Simulation summary

bare Cu(111) surface, inhibitor layer of methoxytrimethylsilane (bound by SiMe3(OMe) → SiC4H11O* + ½ H2), 1.48 nm² supercell, coverage of 0.7 molecules/nm² | r²SCAN+rVV10 (remark: this layer may not form) | mean C-Cu bond length to the surface 2.24 Å | mean O-Cu bond length to the surface 2.18 Å | mean Bader charge of the largest adsorbed fragment of a molecule -0.38 e | change in surface dipole moment per simulation cell from the uninhibited surface (positive when its positive end faces outward) 0.69 e Å